ωB97M-V//ωB97X-D3(BJ) gives the gas-phase dissociation Fe(CO)3(SMe2)⁺ → Fe(CO)2(SMe2)⁺ + CO (remark: not checked against measurements; far from the other functionals; a ground state's spin is unsure) a dissociation energy (T = 0 K) of 0.74 eV.
r²SCAN ΔSCF on r²SCAN+rVV10 geometries predicts that an O atom (bonded to 2 O, and to Al of the surface) of intact adsorbed O3 on pristine Al(111) (surface coverage 0.91 nm⁻²) (remark: not checked against measurements; at best metastable, as a reacted form is lower) has a core-level O 1s binding-energy shift (relative to O bonded to 2 O in gaseous O3, after adding the adsorbate-free surface's work function) of -9.76 eV, an initial-state part of the O 1s shift (relative to O bonded to 2 O in gaseous O3, after adding the adsorbate-free surface's work function) of -4.31 eV and a final-state (screening) part of the O 1s shift (relative to O bonded to 2 O in gaseous O3, after adding the adsorbate-free surface's work function) of -5.45 eV.
ωB97M-V/SMD//B3LYP-D4 gives the aqueous hydrolysis of [B(OH)3-F]⁻ at its B–F bond with the help of HF (3 more waters included explicitly, 1 mol dm⁻³ etchant, proceeds dissociatively) (remark: this method missed its lab check) a reactant-complex free energy at 25 °C, referenced to the free reactants of 7.1 kJ mol⁻¹, a Gibbs energy of the first transition state relative to the separated reactants (B-F breaks and H transfer, 25 °C) of 34.8 kJ/mol, a Gibbs energy of the first intermediate relative to the separated reactants (with the bond broken and nothing in its place, 25 °C) of -2.3 kJ/mol, a Gibbs free energy change from the isolated reactants to the second transition state (involving 2 H transfers) at 25 °C of 31.3 kJ mol⁻¹, a ΔG(INT2) vs. separated reactants (bond broken, site left vacant, 25 °C) of -3.9 kJ mol⁻¹ and a G(TS3, B-O forming) − G(separated reactants) at 25 °C of 30.2 kJ mol⁻¹.
r²SCAN+rVV10 predicts that one Co atom adsorbed on clean p(2×2)-reconstructed Si(100) with asymmetric dimers (remark: this method missed its lab check on metal adatoms; probably depends on the cell's size; one such structure, met by chance) has an adsorption energy relative to the gas-phase atom after incorporation into or restructuring of the surface of -5.294 eV.
scalar-relativistic ωB97M-V predicts that the Kr–Ir pair (neutral atoms, isolated) (most stable electronic state found, E = 0 for the dissociated atoms) (remark: not checked against measurements) has a pair potential V(r) at r = 0.35 Å of 9437.7 eV, a pair potential V(r) at r = 0.4 Å of 6491.8 eV, a pair potential V(r) at r = 0.45 Å of 4577.9 eV, a pair potential V(r) at r = 0.5 Å of 3256.9 eV, a pair potential V(r) at r = 0.6 Å of 1716.0 eV and a pair potential V(r) at r = 0.7 Å of 980.1 eV.
r²SCAN+rVV10 gives the band of the antisymmetric deformation of CH3 bonded to N (11 modes per cell) at the reacting site after the step Si-H* + Hf(NMe2)4 → Si-Hf(NMe2)3* + HNMe2 on Si0.5Ge0.5(100)-(2×1), with one H on each dimer atom (1.2 nm² cell) (remark: one random arrangement of the alloy; the product may have lower forms) an intensity-weighted average harmonic wavenumber of 1478 cm⁻¹ and a harmonic wavenumber with deuterium substituted for hydrogen of 1063 cm⁻¹.
r2SCAN predicts that an O atom (bonded to 2 In, 1 Ga and 1 Zn; to 1 In, 1 Ga and 1 Zn without the defect; 3.89 Å from the defect) at interstitial H (charge -1; as H on metal; nearest metals Zn at 1.7 Å, In at 1.8 Å, Ga at 2.8 Å, In at 3.2 Å and Zn at 3.2 Å) in a-In–Ga–Zn–O with cation ratio In:Ga:Zn = 1:3:2 (remark: not checked against measurements; a learned potential made the glass; the structure isn't a minimum in HSE06; usually not the lowest form at this charge; without the cell's charged background, about 0.2 eV higher per unit of positive charge; with the core hole its sign may differ) has an initial-state ΔBE(O 1s) vs. the O mean in the defect-free film of -0.06 eV and a change in the atom's initial-state O 1s binding energy on introducing the defect of -0.10 eV.
ωB97M-V//ωB97X-D3(BJ) gives the gas-phase ion-pair dissociation e⁻ + MoO2ClI → MoO2Cl⁺ + I⁻ + e⁻ (remark: not checked against measurements) an Eth (thermochemical, 0 K) of 9.15 eV.
r²SCAN-D4/SMD//B3LYP-D4 predicts that the aqueous reaction between H3PO4 and Ge(OH)3-Cl that breaks the Ge–Cl bond (1 M etchant, 3 more waters treated explicitly, associative channel) (remark: this method missed its lab check) has a G_rel of the product complex (25 °C, reference: infinitely separated reactants) of 4.2 kJ mol⁻¹.
rev-vdW-DF2//r²SCAN+rVV10 predicts that PCl3 adsorbate on NH2/NH-terminated β-Si3N4(0001) (6.0 NH2 nm⁻², 6.0 NH nm⁻²) (non-dissociative adsorption, θ = 0.67 nm⁻²) (remark: not checked against measurements) has an adsorption energy, negative when adsorption is favourable of -0.72 eV.
a collision-limit estimate on ωB97M-V//PBE0-D3(BJ) gives the gas-phase reaction MoCl5(py) → MoCl5 + pyridine (py: pyridine) (remark: not checked against measurements) a common logarithm of an upper bound on the high-pressure-limit rate constant in s⁻¹ at 200 °C of 7.0, a common logarithm of an upper bound on the high-pressure-limit rate constant in s⁻¹ at 300 °C of 9.0 and a common logarithm of an upper bound on the high-pressure-limit rate constant in s⁻¹ at 400 °C of 10.4.
transition-state theory with Eckart tunneling on ωB97M-V//ωB97X-D3(BJ) predicts that the protonolysis reaction SiH(CH3)3(g) + HCl(g) → SiHCl(CH3)2(g) + CH4(g) (remark: this method missed its lab check on rates) has a log₁₀ of the rate coefficient in cm³ molecule⁻¹ s⁻¹ at 100 °C in the high-pressure limit of -33.9, a log₁₀ of the rate coefficient in cm³ molecule⁻¹ s⁻¹ at 200 °C in the high-pressure limit of -29.5, a log₁₀ of the rate coefficient in cm³ molecule⁻¹ s⁻¹ at 300 °C in the high-pressure limit of -26.6 and a log₁₀ of the rate coefficient in cm³ molecule⁻¹ s⁻¹ at 400 °C in the high-pressure limit of -24.5.
rev-vdW-DF2 predicts that CHC(ads) on TiN(100), mixed N–Ti termination (lateral cell area: 1.07 nm²) has a φ (coverage 0.9 nm⁻²) of 3.73 eV, a mean Bader charge per adsorbate at 0.9 per nm² of -0.67 e, a φ (coverage 3.7 nm⁻²) of 4.45 eV and a mean Bader charge per adsorbate at 3.7 per nm² of -0.60 e.
r²SCAN on HSE06 geometries predicts that Ga on Zn's site next to a vacancy of In in InGaZnO4 [P2/m] (Ga and Zn ordered in rows, charge -1, spin 1/2, on the In site with 6 O at a mean 2.19 Å, about Cs symmetry, nucleus: In with 6 O at 2.11 to 2.29 Å, 3.97 Å from the atom with the most spin, mean of 2 alike) has a ¹¹⁵In nuclear quadrupole coupling constant of -130 MHz and a Voronoi atomic spin population ρ of 0.000 electrons.
LDA on r²SCAN+rVV10 geometries gives polar orthorhombic Pca2₁ Hf0.5Zr0.5O2 with La on an Hf site paired with a vacant O site at the 180° domain wall on (100) (with the tetragonal pattern reversed and the polar layers in register, cations ordered in planes that alternate along c, charge +1, defect at (0, 0, 0) and (0.25, -0.25, -0.25) of the non-polar parent's cell, 3-fold O site, one defect per 51 Å² of wall, wall moving with oxygen crossing the cation plane) (remark: not checked against measurements) a DW migration barrier, defect-free, same wall area of 0.138 eV.
r2SCAN predicts that Ta at the Cu(111)/TiN(111) coincidence interface with N-terminated TiN (one impurity atom per 0.66 nm², near-coincidence match of 4:3 surface cells, in-plane rotation 30°, misfit accommodated by straining TiN -2.4% and -2.4%) (remark: not checked against measurements; an idealized interface, with no sites tried inside the TiN; the two sides sheared, so it depends on the coverage) has a fracture-surface segregation energy of a solute from a substitutional site in bulk Cu to the TiN fracture surface, negative if bound of -3.43 eV.
r2SCAN predicts that beryllium- and tin-codoped wurtzite AlN, with 16.7% and 16.7% of cation sites occupied, respectively (fully relaxed, single Al32Be8Sn8N48 SQS, single domain) (remark: the same calculation in r2SCAN+rVV10 missed its lab check) has a piezoelectric charge coefficient (d33) of 5.3 pm/V, a piezoelectric charge coefficient (d31) of -2.2 pm/V, a piezoelectric charge coefficient (d15) of -2.4 pm/V and a d33,f with in-plane substrate clamping, along c of 3.95 pm/V.
r²SCAN with HSE06 band edges predicts that the H(i) defect in α-quartz SiO2 (each chemical potential set to the energy per atom of the pure element) (remark: not checked against measurements) has a formation energy with the Fermi level at midgap of 1.06 eV and a defect charge state q (EF at midgap) of 1 e.
r²SCAN+rVV10 gives the reaction In(CH3)3(g) → In(CH3)2* + CH3* (dissociative adsorption) at two atoms of one trimer (bare As and bare As) on clean (111)B surface of GaAs with 2×2 reconstruction (lateral cell area of 1.66 nm²) (remark: this method missed its lab check on barriers; other bonds change too) a barrier for the reverse reaction of 0.62 eV.
HSE06 on r²SCAN geometries gives an O atom (bonded to 1 In, 1 Ga and 1 Zn; to 1 In, 1 Ga and 2 Zn without the defect; 3.05 Å from the defect) at an O vacancy (charge +2; the missing O was bonded to 1 In, 2 Ga and 1 Zn; nearest metals Ga at 2.1 Å, Ga at 2.2 Å, In at 2.7 Å, Ga at 3.0 Å and Zn at 3.1 Å) in a-In–Ga–Zn–O with cation ratio In:Ga:Zn = 2:1:1 (remark: such values missed their lab check; a learned potential made the glass; includes a lasting rearrangement of the glass) a ¹⁷O quadrupolar coupling constant C_Q of 2.28 MHz.
RPBE gives H diffusion along the Σ9 (114)[1-10] symmetric tilt grain boundary in bcc Mo (remark: the same calculation in r2SCAN missed its lab check) an activation energy for migration of interstitial H along [1-10] of 0.24 eV and an activation energy for migration of interstitial H along [22-1] of 0.93 eV.
PBEsol + transition-state theory with r²SCAN vibrations predicts that CuAl [C2/m] (0.2 at.% Al-rich, unit cell with β = 125°) (remark: the same calculation in r2SCAN missed its lab check on diffusion in compounds; leaves out a mechanism that could be faster; a lower path may exist) has an Arrhenius activation energy of the c-axis mass-transport diffusion coefficient of complete formula units (not a tracer coefficient) at 300 °C of 1.75 eV, a log10 of the mass-transport (not tracer) diffusion coefficient of whole formula units in cm²/s at 100 °C along the c axis of -24.2, a log10 of the mass-transport (not tracer) diffusion coefficient of whole formula units in cm²/s at 300 °C along the c axis of -16.6 and a log10 of the mass-transport (not tracer) diffusion coefficient of whole formula units in cm²/s at 400 °C along the c axis of -14.3.
B2GP-PLYP-D3(BJ)//ωB97X-D3(BJ) predicts that the production of OH⁻ plus Hf(OH)2 by dissociative attachment of a free electron to vapor-phase Hf(OH)3 (remark: not checked against measurements) has an Eth (thermochemical, 0 K) of 3.72 eV.
ωB97X-D3(BJ) gives gaseous SiF2(OH)⁺ (singlet, cation of: difluoro(hydroxo)silicon) a Hirshfeld charge on Si of 1.06 e, a Hirshfeld net atomic charge on each fluorine of -0.07 e and a hydroxo ligand Hirshfeld charge q(OH) of 0.08 e.
r²SCAN with HSE06 band edges gives the P(F) defect in rutile MgF2 [P4_2/mnm] (at the chemical-potential limit giving the lowest formation energy, Δμ(P) = -0.18 eV, Δμ(F) = -5.14 eV (elemental references)) (remark: an unsure finite-size correction; not checked against measurements) an E_form at the VBM (q = +4) of -10.40 eV, an E_form at the VBM (q = +3) of -7.81 eV and an E_form at the VBM (q = +2) of -4.30 eV.
rev-vdW-DF2 gives atomic H coadsorbed with Cp on Ru(0001) (Cp preadsorbed at 1.9 per nm²) (lateral cell area: 1.59 nm²) a d_min(H–Ru), adsorbate H to surface Ru of 1.90 Å.
LDA predicts that tetragonal (P42/nmc) HfO2 with Sb on 18.8% of the cation sites and compensating vacancies on 4.69% of the O sites (stress-free, one quasi-random Hf26Sb6O61 cell) (remark: not checked against measurements; the tetragonal cell is distorted, and is tetragonal only on average) has a tr(ε∞)/3 of 5.51.
r²SCAN on r²SCAN+rVV10 geometries gives a surface Hf atom (bonded to 4 O, and to Cl of the adsorbate; 0.5 Å below the adsorbate-free surface's top heavy atom) beside reacted MoO2Cl2 (split into ClMoO2 (on Hf and O) and Cl (on Hf)) on bare monoclinic HfO2(001) (coverage 0.95 per nm²) (remark: the surface is metastable, as it has a lower form; other products may be lower) a ground-state partial charge on Hf from Bader analysis of 2.56 e and a Bader charge on core-ionised Hf, counting the hole's positive charge of 2.67 e.
ωB97M-V/SMD//B3LYP-D4 predicts that the transition state in the aqueous oxidation of the Si-Ge bond of SiH2(GeH3)-GeH3 (a cluster model of SiGe) by H2O2 with HCl (3 further explicit waters, etchant at 1 mol/L, its parts already together, one-step oxidation; at this point: Si-O forms, Ge-O forms, Si-Ge breaks, O-O breaks and H transfer) has a WBI of the Si–Ge bond to the leaving group of 0.79, an intrinsic atomic orbital partial charge on the central silicon atom of 0.43 e, a q_IAO(leaving Ge) of 0.28 e and a bond order (Wiberg) of the nascent Si–O bond of 0.25.
r²SCAN+rVV10 gives the reaction [C2H3O2]* + HfCl4 → Cl* + [C2H3O2]HfCl3* at a full inhibitor layer of acetic acid (bound by AcOH + OH* → C2H3O2* + H2O; 5.6 per nm²), less one molecule per cell, on Cu2O(100) with a bridging OH density of 5.6 nm⁻², as a model of the native oxide on Cu (slab cell with a surface area of 1.43 nm²) (remark: not checked against measurements) an adsorbed-product state energy with respect to the isolated reactants of -1.47 eV.
LAK with a full core hole on r²SCAN geometries predicts that an O atom (neighbours Zn at 1.85 Å (which has 3 O), Zn at 1.90 Å (4 O), Zn at 1.94 Å (4 O); 2.81 Å from the defect) at an O vacancy (charge 0; the missing O was bonded to 1 In, 1 Ga and 1 Zn; nearest metals Ga at 1.7 Å, In at 1.8 Å, Zn at 2.5 Å, Zn at 3.3 Å and Zn at 3.5 Å) in a-In–Ga–Zn–O with cation ratio In:Ga:Zn = 1:3:6 (broadening = 1 eV, energy calibrated to expt. ZnO peak) (remark: not checked against measurements; a learned potential made the glass) has an O K-edge XAS peak cross-section (1st of 3 peaks) of 0.88 Mb, a σ_peak (O K-edge, 2nd of 3 peaks) of 0.44 Mb and a σ_abs at the 3rd of 3 O K-edge peaks of 0.39 Mb.
ωB97X-D3(BJ) gives gaseous GaCl(OEt)⁺ (singlet, cation of: chloro(ethoxo)gallium) a r(Ga-Cl) of 2.025 Å, a r(Ga-O) of 1.705 Å and a θ_Cl-Ga-O of 173 degrees.